DFT results

According to DFT-HSE06, Sr₅EuYAlB₆O₁₈ (space group P1, #1) has a calculated bandgap of 3.24 eV.
At the r²SCAN+U level, BiFeB₂O₆ (space group R-3, #148) shows a net magnetic moment μ of 0.00 Bohr magnetons per atom.